| formula | case | functional | remark | lower estimate of log10 of the relative uptake rate, Cu(111) vs. AlN, at T = 150 °C | lower estimate of log10 of the relative uptake rate, Cu(111) vs. AlN, at T = 250 °C | lower estimate of log10 of the relative uptake rate, Cu(111) vs. AlN, at T = 350 °C | log10(uptake rate on Cu(111) / uptake rate on AlN) at 150 °C, upper limit | log10(uptake rate on Cu(111) / uptake rate on AlN) at 250 °C, upper limit | log10(uptake rate on Cu(111) / uptake rate on AlN) at 350 °C, upper limit |
|---|---|---|---|---|---|---|---|---|---|
| bare Cu(111) versus AlN(0001), with NH2 on three in four of the top Al atoms and NH3 on the rest | initial uptake of trichloro(cyclopentadienyl)hafnium with no inhibitor, at 10 Pa precursor | transition-state theory on rev-vdW-DF2//r2SCAN+rVV10 (no better than guessing on published processes) | this method missed its lab check on sticking probabilities; first steps on ideal surfaces, not a film's selectivity; the limits are for a further step that takes 1 s or no time; this approach missed its lab check on selectivity | 5.3 | 2.2 | 0.2 | 14.8 | 12.8 | 11.1 |